Calculated properties

| Formula | Symmetry | Method | Result | measured |
|---|---|---|---|---|
| orthorhombic CsAs | P2₁2₁2₁ | r²SCAN+rVV10 | density 4.59 g/cm³; energy above competing phases -10 meV/atom; cohesive energy 2.54 eV/atom | - |
| cubic Rb₃AgO | Pm3̄m | r²SCAN | density 3.63 g/cm³; energy above competing phases 74 meV/atom; cohesive energy 2.17 eV/atom | - |
| half-Heusler hafnium nickel stannide | F4̄3m | r²SCAN | density 10.53 g/cm³; energy above competing phases -199 meV/atom; cohesive energy 5.44 eV/atom | density 10.5 g/cm³ (AgAsMg type, powder, X-ray density) |
| orthorhombic Th₂Tc₃Al | Cmcm | r²SCAN | density 11.13 g/cm³; cohesive energy 5.98 eV/atom; states at Fermi level 0.983 per eV per atom | - |
| Tl3SbS3 | R3m | r²SCAN+rVV10 | density 7.06 g/cm³; energy above competing phases 55 meV/atom; cohesive energy 3.10 eV/atom | - |
| ZrSiO | P4/nmm | r²SCAN | density 5.66 g/cm³; energy above competing phases 260 meV/atom; cohesive energy 6.34 eV/atom; states at Fermi level 0.18 per eV per atom | - |
| Li7F | P4/nmm | r²SCAN+rVV10 | density 0.82 g/cm³; cohesive energy 2.28 eV/atom; states at Fermi level 0.348 per eV per atom | - |
| ε-iron(III) oxide-hydroxide | Pmn2₁ | r²SCAN+rVV10 | density 4.53 g/cm³; energy above competing phases 5 meV/atom; cohesive energy 4.72 eV/atom | FeO(OH) (goethite, Pnma): density 4.3 g/cm³ (specific gravity) |